Simulation summary

Crystal, Symmetry, Case, Theory, Remark, Result, experiment
WScCa₂O₆, #12, -, r2SCAN, -, average nearest-neighbor distance around Ca (CN = 5) 2.415 Å, -
lonsdaleite Si, -, -, HSE12, -, computed smallest direct gap 2.032 eV, "Si (diamond, Fd-3m): smallest direct gap 3.3 eV (300 K)"
SrHOI, P63mc, -1% biaxial strain in the (0001) plane, PBEsol, without LO-TO splitting, highest-frequency Γ mode without LO–TO splitting 3556 cm-1, -
SnSe₂O₆, #14, biaxially strained by -1.2% in the (100) plane, PBEsol, -, minimum optical phonon frequency ω_min at the Γ point (imaginary modes negative) 29.45 cm-1, -
Rh2O3(II)-type In₂O₃, -, biaxially strained by -1.5% in the (010) plane, GLLB-SC, -, computed E_gap 2.79 eV, unstrained In2O3 (Ia-3): band gap 2.8 eV (indirect)
SnHfO₄, #65, -, sX-LDA, -, computed smallest direct gap 4.325 eV, -
In₂TaTi, #123, -, HSE06, -, formation energy -0.06 eV atom⁻¹, -
AgCuScY, #99, at the lattice parameters of YScAuAg, r2SCAN, -, computed E_gap 0.00 eV, -
CaSrS₂O₈, #148, -, PBEsol+D3(BJ), -, hole eff. mass (directional harmonic avg.) 2.666 m₀, -
AlB₄N₄P, #160, -, r2SCAN, -, mean atomic volume 7.9 Å3/atom, -
Al₅Nb₃, #47, -, rev-vdW-DF2, -, computed E_gap 0.00 eV, -
Ti₄C, #221, -, OFR2, -, density of states N(E) averaged over approximately E_F ± 0.4 eV 1.402 states/eV per atom, -
WHf₂B₂, #127, at the lattice parameters of Ta₂WB₂, r2SCAN, -, "phonon resistivity ρ_ph perpendicular to c at T = 300 K 15.49 μΩ-cm; ρ_c (phonon-limited, 300 K) 6.944 μΩ-cm; electron-phonon coupling constant λ 0.320; conduction-electron mean free path at 300 K 10.28 nm", -
ZnSrSi, #194, -, HISS, -, mean atomic volume 23.9 Å3/atom, -
FeAsTe, P21/c, -1% uniaxial strain along [010], HSE06, -, unit-cell parameter a 6.161 Å; b-axis lattice constant 6.048 Å; lattice constant c 6.189 Å; D_calc 8.180 g cm⁻³; average nearest-neighbour interatomic distance 2.386 Å; d_min(Te–first shell) 2.547 Å, "unstrained FeAsTe (arsenopyrite type, P21/c): density 7.98 g/cm³ (298 K, X-ray density)"
Fe2SiGe, P4/mmm, -, vdW-DF3-opt1, -, elastic-constant Debye temperature T_D 487.1 K, -
B1 NbC, -, "+2% biaxial strain in (110), no Poisson relaxation", MEAM (force field), -, total energy per atom referenced to zero strain 22.25 meV per atom; average in-plane stress (tensile positive) 14.35 GPa, -
cristobalite-type AlPO₄, #82, +1.5% [100] uniaxial strain, PET-MAD-S 1.6 (machine-learned potential), -, total energy per atom referenced to zero strain 0.687 meV per atom; uniaxial normal stress (compression negative) 0.922 GPa, -
CdZn4S4Se, Imm2, -, r2SCAN, -, "minimum optical phonon frequency ω_min at the Γ point (imaginary modes negative) 50.29 cm-1; average κ_L at 300 K 11.41 W m⁻¹ K⁻¹; mean phonon thermal conductivity κ_ph at 300 K, excluding phonon-isotope scattering 11.91 W m⁻¹ K⁻¹", -
GaTaO4, F-43m, -, WC, -, mean atomic volume 25.4 Å3/atom, -
SnCaSr, #62, -, HSE06, -, formation energy -0.74 eV atom⁻¹, -
AlIn₂N₃, #156, -1.5% [0001] uniaxial strain, r2SCAN, -, computed smallest direct gap 0.776 eV, -
ZrAg₂CdS₄, #82, -, WC, -, hole eff. mass (directional harmonic avg.) 1.038 m₀, -
Sn2GeSi5, Cmm2, -, HSE06, -, B_0 77 GPa, -